Crystal; Space group; Case; Functional; Remark; Result; observed
Rh3In (100); I4/mmm; slab thickness = 3.9 Å; rev-vdW-DF2; -; density of states within about 0.2 eV of the Fermi level 1.480 states/eV per atom; -
TlSe-type InGaSe2 (100); -; slab thickness = 8.1 Å; HSE06 hybrid DFT; -; density of states within about 0.2 eV of the Fermi level 0.092 states/eV per atom; -
Cr4AuGeC2; P-6m2; Mo_Cr center (site 2 of 2), 1 out of 16; r2SCAN meta-GGA; doubtful: the cells may be in different spin or electronic states, so their differences needn't come from the stated change; "density of states within about 0.4 eV of the Fermi level 0.579 states/eV per atom; net spin moment of the cell 10.23 μB"; -
Co3Ni; R-3m; -; MEAM (force field); -; lowest optical phonon at the zone centre (negative if imaginary) 110.7 cm⁻¹; -
Ca2Mn2VO8; C2; -; DFT (PBEsol); -; "longitudinal speed of sound in a polycrystal 7.192 km/s; transverse speed of sound in a polycrystal 3.744 km/s; elastic Debye temperature 553.2 K"; -
LaCoGeN; P4/nmm; neutral O_i center, periodic cell with 32 atoms; r2SCAN meta-GGA; -; density of states within about 0.4 eV of the Fermi level 0.375 states/eV per atom; -
RuFe2Al3; P4/mmm; neutral Fe-on-Ru antisite, 24-atom cell, from the pure elements; DFT (PBEsol); doubtful: it relaxed to a cell whose proportions differ from the given one's by over 8%; formation energy 0.58 eV; -
W3Ru; Pm-3n; -; r2SCAN meta-GGA; -; density of states within about 0.4 eV of the Fermi level 0.910 states/eV per atom; -
In5GaSb6; P1; -; r2SCAN meta-GGA; -; calculated gap between filled and empty levels 0.098 eV; -
RbTlO; C2/m; -; HSE06 hybrid DFT; -; "calculated widest gap near the Fermi level 1.953 eV; calculated gap between filled and empty levels 1.953 eV"; -
Y3Co2Sn3; P-1; Bi_Sn center (3-fold site), 1 out of 12; r2SCAN meta-GGA; -; "lattice constant a 4.346 Å; lattice constant b 5.068 Å; lattice constant c 8.543 Å; mean distance from the doped site to its 3 nearest neighbours 2.592 Å; change in volume per atom 0.633 %"; -
CoAg2Al2 (100); I4mm; slab thickness = 11.8 Å; r2SCAN meta-GGA; -; surface energy 1.38 J/m²; -
SrSiO3; Pna21; (010) surface, 16.9 Å film; HSE06 hybrid DFT; -; ionization potential 6.52 eV; -
HfPtGe (10-10); P-62m; slab thickness = 5.8 Å; HSE06 hybrid DFT; -; density of states within about 0.2 eV of the Fermi level 0.592 states/eV per atom; -
CdO; I4/mcm; (101) surface, 8.0 Å film; DFT-LDA; -; surface energy 0.84 J/m²; CdO (Fm-3m): mean surface energy 0.5 J/m² (rough surface enthalpy from heat of dissolution of powder, heat of solution calorimetry)
CsPdBr3 (010); C2/m; slab thickness = 5.4 Å; mBEEF; -; ionization potential 6.70 eV; -
Fe2Co2Ni; I4mm; (100) surface, 3.7 Å film; r2SCAN meta-GGA; -; surface energy 2.46 J/m²; -
Ta5NbMo6; Immm; neutral Nb_Ta center (site 1 of 3), periodic cell with 24 atoms; HSE06 hybrid DFT; -; density of states within about 0.4 eV of the Fermi level 0.644 states/eV per atom; -
CdSnPAs; I2_12_12_1; -; TASK; -; mean electron effective mass 0.07 electron masses; -
YIr2O6; -; (11-20) surface slab, ~10 Å thick, indexed on the ordered crystal's axes, outermost O replaced by C; DFT (PBEsol); -; work function 5.40 eV; -
TaV2Co5; I4/mmm; -; DFT (PBEsol); -; "density of states within about 0.2 eV of the Fermi level 1.023 states/eV per atom; shear modulus (Hill average) 112.9 GPa; Young's modulus (Hill average) 295.8 GPa; elastic constant C11 345.5 GPa; elastic constant C12 225.5 GPa; elastic constant C13 202.6 GPa"; -
Fr4AuBr3; Cmmm; neutral Au vacancy, 32-atom cell, from the pure elements; r2SCAN+rVV10; -; formation energy 0.50 eV; -
La2AsSe; I4_1/amd; neutral Vac_La center, periodic cell with 32 atoms; r2SCAN+SOC; -; density of states within about 0.4 eV of the Fermi level 0.316 states/eV per atom; -
LiVSe2; R3m; (11-20) surface, 6.7 Å film; r2SCAN meta-GGA; -; electron affinity 4.81 eV; -